cubic GaP, chromium at the gallium position (Cr_{Ga}), charge-state-specific ground-state geometry; DFT-HSE06 (remark: not checked against measurements); principal value of the isotropic elastic dipole tensor, P, for q = +1 and EF = E_VBM (positive = expansive) 0.2 eV
zinc-blende GaAs (space group F-43m, cubic), calcium at the gallium position (Ca_{Ga}), charge-state-specific ground-state geometry; DFT-r2SCAN; principal value of the isotropic elastic dipole tensor, P, for q = -1 and EF = E_VBM (positive = expansive) 9.6 eV